DFT results

Q: What does SCAN give for Cu2Cd2N (P4/mmm) (remark: doubtful: it includes the strain energy of another functional's geometry)?
A: The enthalpy of formation is 0.36 eV per atom.

Task: estimate the GGA-PBE result for Pb2SiGe3 (P3m1).
Answer: enthalpy of formation 0.26 eV per atom

Task: estimate the GGA-PBE result for Sc4O3Te3 (P2/m).
Answer: enthalpy of formation -1.90 eV per atom

Q: What does GGA-PBE give for LuNi3Ga2 (P-62m)?
A: The enthalpy of formation is -0.56 eV per atom.

Task: estimate the PBE+D3(BJ) result for HfPt2SeTe5 (P3m1).
Answer: enthalpy of formation -0.59 eV per atom

Q: What does r²SCAN give for Ta3Nb3C4 (P3m1)?
A: The enthalpy of formation is -0.46 eV per atom.

Task: estimate the r²SCAN+D3(BJ)+SOC result for cesium silver indium chloride double perovskite.
Answer: enthalpy of formation -1.74 eV per atom

Task: estimate the GGA-PBEsol result for InPb2BiO6 (Fm-3m) (remark: doubtful: it includes the strain energy of another functional's geometry).
Answer: enthalpy of formation -1.05 eV per atom

Task: estimate the GGA-PBEsol result for Mg3Zr2O7 (Cmc21).
Answer: enthalpy of formation -3.08 eV per atom

Task: estimate the rVV10 result for Bi4SeS (Pc) (remark: doubtful: it includes the strain energy of another functional's geometry).
Answer: enthalpy of formation -0.07 eV per atom

Q: What does PET-OMat-S (machine-learned potential) give for Ta2NbMoP4 (P3m1)?
A: The enthalpy of formation is -0.86 eV per atom.

Task: estimate the GGA-PBE result for Mg2CuPAs (P3m1).
Answer: enthalpy of formation -0.38 eV per atom

Task: estimate the r²SCAN result for Ru4HfZrSi4 (P4/mmm).
Answer: enthalpy of formation -0.81 eV per atom

Q: What does DFT-LDA give for CaInGe (P-62m) (remark: doubtful: it includes the strain energy of another functional's geometry)?
A: The enthalpy of formation is -0.50 eV per atom.

Q: What does PET-MAD-S 1.6 (machine-learned potential) give for GaAl2BN4 (P1) (remark: doubtful: the cells may differ in a second way, such as a distortion that only some of them made, so their differences needn't come from the stated change)?
A: The enthalpy of formation is -1.15 eV per atom.

Task: estimate the r²SCAN result for InYAl4N6 (Cm) (remark: doubtful: it includes the strain energy of another functional's geometry).
Answer: enthalpy of formation -1.31 eV per atom